Simulation summary

Crystal & Symmetry & System & Theory & Result \\
\hline
monoclinic AlTaO4 & P2/c & (001) face, 9.8 Å thick & r²SCAN & mean nearest-neighbour distance 1.861 Å; film thickness (nucleus to nucleus) 8.968 Å; min. internuclear distance 1.823 Å \\
orthorhombic RuNiSi2 & Pmn21 & (010) face, 10.9 Å thick & GGA-PBE & mean nearest-neighbour distance 2.336 Å; film thickness (nucleus to nucleus) 9.814 Å; min. internuclear distance 2.285 Å \\
monoclinic Y2Sc2InN5 & C2/m & (100) face, 14.3 Å thick & GGA-PBEsol & mean nearest-neighbour distance 2.162 Å; film thickness (nucleus to nucleus) 12.95 Å; min. internuclear distance 2.007 Å \\
monoclinic CoNiAl2 & P21 & (100) face, 9.1 Å thick & GGA-PBEsol & mean nearest-neighbour distance 2.368 Å; film thickness (nucleus to nucleus) 7.575 Å; min. internuclear distance 2.320 Å \\
cubic MnCo & Pm-3m & (110) face, 4.0 Å thick & GGA-PBEsol & mean nearest-neighbour distance 2.343 Å; film thickness (nucleus to nucleus) 2.067 Å; min. internuclear distance 2.343 Å \\
tetragonal CoNiSi4 & I41/amd & (110) face, 5.7 Å thick & GGA-PBE & mean nearest-neighbour distance 2.316 Å; film thickness (nucleus to nucleus) 3.892 Å; min. internuclear distance 2.288 Å \\
tetrataenite (NiFe) & - & (110) face, 10.5 Å thick & GGA-PBEsol & mean nearest-neighbour distance 2.446 Å; film thickness (nucleus to nucleus) 8.714 Å; min. internuclear distance 2.424 Å \\
AuCuSn2 & - & (10-10) surface slab, about 7 Å thick, with indium in place of the outermost tin & GGA-PBEsol & mean nearest-neighbour distance 2.623 Å; distance between the outermost atomic planes 5.508 Å; minimum distance d_min from a substitution site to any atom in the rest of the slab 2.624 Å \\
rhombohedral In2PAs & R3m & (11-20) face, 6.4 Å thick & GGA-PBE & mean nearest-neighbour distance 2.591 Å; film thickness (nucleus to nucleus) 4.897 Å; min. internuclear distance 2.543 Å \\
monoclinic WMo2S6 & Cm & free-standing 2D crystal, 1 ML & PBE+D3(BJ) & mean nearest-neighbour distance 2.403 Å; distance between the outermost atomic planes 3.143 Å; lattice constant a 3.155 Å; b-axis lattice constant 16.39 Å \\
C40 VSi2 & P6422 & (0001) surface, 10.6 Å film & GGA-PBE & mean nearest-neighbour distance 2.495 Å; film thickness (nucleus to nucleus) 8.621 Å; min. internuclear distance 2.454 Å \\
AuIn2 & Fm-3m & (110) surface, 9.2 Å film & GGA-PBEsol & mean nearest-neighbour distance 2.822 Å; film thickness (nucleus to nucleus) 7.261 Å; min. internuclear distance 2.785 Å \\
rhombohedral Pb3CdTe4 & R-3m & (11-20) face, 6.7 Å thick & GGA-PBEsol & mean nearest-neighbour distance 2.939 Å; film thickness (nucleus to nucleus) 4.543 Å; min. internuclear distance 2.711 Å \\
rhombohedral SrPbF4 & R-3m & (11-20) face, 6.3 Å thick & GGA-PBE & mean nearest-neighbour distance 2.471 Å; film thickness (nucleus to nucleus) 4.021 Å; min. internuclear distance 2.431 Å \\
orthorhombic MgZnF4 & Cmmm & (100) face, 10.1 Å thick & GGA-PBE & mean nearest-neighbour distance 1.998 Å; film thickness (nucleus to nucleus) 9.233 Å; min. internuclear distance 1.921 Å \\
trigonal InGaNSb & P3m1 & (11-20) face, 7.8 Å thick & GGA-PBEsol & mean nearest-neighbour distance 2.132 Å; film thickness (nucleus to nucleus) 7.336 Å; min. internuclear distance 1.848 Å \\
LaPtGe & I41md & (110) surface, 4.6 Å film & GGA-PBE & mean nearest-neighbour distance 2.592 Å; film thickness (nucleus to nucleus) 2.962 Å; min. internuclear distance 2.413 Å \\
rhombohedral PbTiBr6 & R3 & free-standing 2D crystal, 4-layer & PBE+D3(BJ) & mean nearest-neighbour distance 2.585 Å; distance between the outermost atomic planes 20.80 Å; average spacing between adjacent layers 5.928 Å \\
trigonal TaWN2 & P3m1 & (11-20) face, 4.5 Å thick & LDA & mean nearest-neighbour distance 1.983 Å; film thickness (nucleus to nucleus) 3.284 Å; min. internuclear distance 1.927 Å \\
HfSi & - & (100) surface slab, about 10 Å thick, with titanium in place of the outermost hafnium & GGA-PBEsol & mean nearest-neighbour distance 2.527 Å; distance between the outermost atomic planes 8.288 Å; minimum distance d_min from a substitution site to any atom in the rest of the slab 2.485 Å \\
Ni2GeSi & - & (010) surface slab, ~12 Å thick, indexed on the ordered crystal's axes, outermost Ge replaced by Ta & GGA-PBE & mean nearest-neighbour distance 2.337 Å; distance between the outermost atomic planes 10.28 Å; minimum distance d_min from a substitution site to any atom in the rest of the slab 2.447 Å \\
orthorhombic CaHgF4 & Cmmm & (100) face, 10.9 Å thick & GGA-PBEsol & mean nearest-neighbour distance 2.235 Å; film thickness (nucleus to nucleus) 9.888 Å; min. internuclear distance 2.160 Å \\
orthorhombic MgZn3O4 & Amm2 & (010) face, 11.9 Å thick & GGA-PBE & mean nearest-neighbour distance 1.927 Å; film thickness (nucleus to nucleus) 10.90 Å; min. internuclear distance 1.862 Å \\
rhombohedral Hf2Zr2N3 & R3m & (11-20) face, 8.1 Å thick & GGA-PBE & mean nearest-neighbour distance 2.144 Å; film thickness (nucleus to nucleus) 6.441 Å; min. internuclear distance 2.039 Å \\
rhombohedral GaAlO3 & R3c & (11-20) face, 9.8 Å thick & GGA-PBEsol & mean nearest-neighbour distance 1.855 Å; film thickness (nucleus to nucleus) 9.318 Å; min. internuclear distance 1.759 Å \\
orthorhombic CsLi2Cl3 & Cmcm & (110) face, 14.6 Å thick & GGA-PBEsol & mean nearest-neighbour distance 2.506 Å; film thickness (nucleus to nucleus) 13.33 Å; min. internuclear distance 2.259 Å \\
Ga2AlAs3 & Imm2 & (100) surface, 4.1 Å film & GGA-PBE & mean nearest-neighbour distance 2.430 Å; film thickness (nucleus to nucleus) 2.555 Å; min. internuclear distance 2.423 Å \\
Pd2GeSi & P21/m & (010) surface, 6.9 Å film & GGA-PBEsol & mean nearest-neighbour distance 2.396 Å; film thickness (nucleus to nucleus) 5.259 Å; min. internuclear distance 2.343 Å \\
tetragonal SnSiC2 & I-42d & (110) face, 6.7 Å thick & GGA-PBE & mean nearest-neighbour distance 1.914 Å; film thickness (nucleus to nucleus) 5.465 Å; min. internuclear distance 1.801 Å \\
tetragonal MnFeTe2 & P-4m2 & free-standing 2D crystal, 1 ML & rev-vdW-DF2 & mean nearest-neighbour distance 2.567 Å; distance between the outermost atomic planes 3.663 Å; lattice constant a 3.619 Å \\
tetragonal HfTaO4 & P4/mmm & (101) face, 5.8 Å thick & GGA-PBEsol & mean nearest-neighbour distance 2.105 Å; film thickness (nucleus to nucleus) 4.401 Å; min. internuclear distance 2.044 Å \\
HgTe & F-43m & (110) surface, 11.7 Å film & GGA-PBE & mean nearest-neighbour distance 2.829 Å; film thickness (nucleus to nucleus) 9.807 Å; min. internuclear distance 2.806 Å \\